Calculated properties

| Crystal | Symmetry | System | Theory | Theoretical band gap [eV] |
|---|---|---|---|---|
| C4H12F4O2S2Sn2 | No. 2 | at 4.5 GPa | HSE06+D3(BJ) | 4.94 |